formula  case  method  remark  smallest-magnitude principal value of the ¹¹⁵In hyperfine tensor [MHz]  intermediate-magnitude principal value of the ¹¹⁵In hyperfine tensor [MHz]  largest-magnitude principal component of the indium-115 hyperfine interaction [MHz]
c-In₂O₃  Cu incorporated on the In sublattice, charge -1, spin 1/2, on the In site with 6 O at a mean 2.19 Å, about C2 symmetry, nucleus: In with 6 O at 2.15 to 2.23 Å, 3.29 Å from the atom with the most spin, mean of 2 alike  HSE06  the isotropic part lacks core polarization  -26.9  -28.2  -28.5